Simulation summary

[B2GP-PLYP-D3(BJ)//ωB97X-D3(BJ)] dipolar dissociation (DD) channel e⁻ + RuCl(NH2) → Cl⁻ + [Ru(NH2)]⁺ + e⁻ (gas phase) (remark: not checked against measurements): thermochemical threshold energy at 0 K = 7.82 eV
[PBE0-D3(BJ)//ωB97X-D3(BJ)] AlH(NH2)⁺ formation from gas-phase AlH2(NH2) (e⁻ + AlH2(NH2) → AlH(NH2)⁺ + H + 2e⁻) (remark: not checked against measurements): thermochemical threshold energy at 0 K = 10.39 eV
[r2SCAN-D4//ωB97X-D3(BJ)] gas-phase dissociative ionization e⁻ + ZnEt(OMe) → ZnEt⁺ + OCH3 + 2 e⁻ (remark: not checked against measurements): thermochemical threshold energy at 0 K = 10.54 eV
[CCSD(T)//ωB97X-D3(BJ)] appearance of Br⁺ from gaseous PFBr under electron impact (co-products: PF + 2 e⁻) (remark: not checked against measurements): thermochemical threshold energy at 0 K = 14.43 eV
[B2GP-PLYP-D3(BJ)//ωB97X-D3(BJ)] the gas-phase dissociative ionization e⁻ + tBuOH → OtBu + H⁺ + 2 e⁻, parent molecule: tert-butanol (remark: this method's mean absolute error is over its lab check's limit): thermochemical threshold energy at 0 K = 18.00 eV
[ωB97M-V//ωB97X-D3(BJ)] dissociative attachment process e + SnCl3(NCO) → Cl + SnCl2(NCO)⁻ in the gas phase (remark: not checked against measurements): thermochemical threshold energy at 0 K = -0.60 eV
[r2SCAN-D4//ωB97X-D3(BJ)] the gas-phase ion-pair formation e⁻ + Cu(NMe2)2 → Cu(NMe2)⁺ + NMe2⁻ + e⁻ (remark: not checked against measurements; a structure keeps a stray imaginary mode): thermochemical threshold energy at 0 K = 9.35 eV
[CCSD(T)//ωB97X-D3(BJ)] gas-phase dissociative electron attachment e⁻ + ZnMeI → ZnI⁻ + CH3 (remark: not checked against measurements): thermochemical threshold energy at 0 K = 0.83 eV
[ωB97M-V//ωB97X-D3(BJ)] gas-phase dissociative ionization e⁻ + SiMe(SH) → SiMe⁺ + SH + 2 e⁻ (remark: not checked against measurements): thermochemical threshold energy at 0 K = 10.64 eV
[ωB97M-V//ωB97X-D3(BJ)] appearance of Br⁺ from gaseous SnCl3Br under electron impact (co-products: SnCl3 + 2 e⁻) (remark: not checked against measurements): thermochemical threshold energy at 0 K = 14.66 eV
[ωB97M-V//ωB97X-D3(BJ)] the gas-phase dissociative electron attachment e⁻ + HfCl2(NMe2)2 → HfCl(NMe2)2⁻ + Cl (remark: not checked against measurements): thermochemical threshold energy at 0 K = 5.07 eV
[ωB97M-V//ωB97X-D3(BJ)] the gas-phase dissociative electron attachment e⁻ + SiMe3(StBu) → SiMe3 + StBu⁻ (remark: not checked against measurements): thermochemical threshold energy at 0 K = 1.88 eV
[ωB97M-V//ωB97X-D3(BJ)] gas-phase ion-pair formation e⁻ + ZnEtBr → ZnEt⁺ + Br⁻ + e⁻ (remark: not checked against measurements): thermochemical threshold energy at 0 K = 7.78 eV
[B2GP-PLYP-D3(BJ)//ωB97X-D3(BJ)] gas-phase dissociative ionization e⁻ + Ru(iPrCp) → Ru + iPrCp⁺ (rearranged) + 2 e⁻ (remark: not checked against measurements; an atom's spin-orbit lowering may be too small): thermochemical threshold energy at 0 K = 10.47 eV
[PBE0-D3(BJ)//ωB97X-D3(BJ)] the gas-phase ion-pair formation e⁻ + BCl2(Me-amd) → BCl2⁺ + Me-amd⁻ + e⁻, Me-amd: N,N'-dimethylacetamidinato (remark: not checked against measurements): thermochemical threshold energy at 0 K = 11.12 eV
[r2SCAN-D4//ωB97X-D3(BJ)] the gas-phase dissociative electron attachment e⁻ + TiF3(NH3) → TiF3⁻ + NH3 (remark: not checked against measurements): thermochemical threshold energy at 0 K = 0.00 eV
[ωB97M-V//ωB97X-D3(BJ)] dissociative electron ionisation of isolated Ge(SiH3)3 (products: Ge(SiH3)2, SiH3⁺, 2 e⁻) (remark: not checked against measurements): thermochemical threshold energy at 0 K = 10.28 eV
[ωB97M-V//ωB97X-D3(BJ)] fragmentation of an isolated GaH3(CO) molecule into GaH3⁻ and CO upon electron attachment (remark: not checked against measurements): thermochemical threshold energy at 0 K = 0.02 eV
[ωB97M-V//ωB97X-D3(BJ)] gas-phase ion-pair formation e⁻ + In(MeCp)Me2 → InMe2⁺ + MeCp⁻ + e⁻ (remark: not checked against measurements): thermochemical threshold energy at 0 K = 6.72 eV
[CCSD(T)//ωB97X-D3(BJ)] gas-phase dissociative ionization e⁻ + NEtMe2 → CH2NMe2 + CH3⁺ + 2 e⁻, parent molecule: ethyldimethylamine: thermochemical threshold energy at 0 K = 13.24 eV
[ωB97M-V//ωB97X-D3(BJ)] the gas-phase ion-pair formation e⁻ + Mo(NtBu)Cl2 → MoCl2⁻ + NtBu⁺ (rearranged) + e⁻ (remark: not checked against measurements): thermochemical threshold energy at 0 K = 8.43 eV
[ωB97M-V//ωB97X-D3(BJ)] gas-phase dissociative ionization e⁻ + Y(OMe)2 → Y(OMe) + OCH3⁺ (rearranged) + 2 e⁻ (remark: not checked against measurements): thermochemical threshold energy at 0 K = 11.44 eV
[r2SCAN-D4//ωB97X-D3(BJ)] dipolar dissociation (DD) channel e⁻ + LaO(OH) → O⁻ + [La(OH)]⁺ + e⁻ (gas phase) (remark: not checked against measurements): thermochemical threshold energy at 0 K = 11.12 eV
[r2SCAN-D4//ωB97X-D3(BJ)] gas-phase dissociative electron attachment e⁻ + IrMeF3 → IrF3 + CH3⁻ (remark: not checked against measurements; a ground state's spin is unsure): thermochemical threshold energy at 0 K = 2.44 eV